Computed values

r²SCAN gives an In atom (bonded to 5 O; 3.19 Å from the defect) at an O vacancy with one H 4.1 Å away (charge -1; as H on metal; the missing O was bonded to 1 In and 2 Ga; the metals nearest to the vacant site are In at 1.6 Å, In at 1.6 Å, In at 2.9 Å, In at 3.2 Å and Ga at 3.5 Å) in amorphous In-Ga-O with In:Ga = 2:1 (remark: not checked against measurements; a learned potential made the glass; metals trap two of the electrons, and in HSE06 such forms are almost never as stable as charge +1; without the cell's charged background, about 0.2 eV higher per unit of positive charge; with the core hole its sign may differ) an initial-state indium 1s core-electron binding energy minus its mean value in the film without defects of 0.02 eV and an initial-state In 1s core-level binding energy shift relative to the same atom in the defect-free structure of -0.12 eV.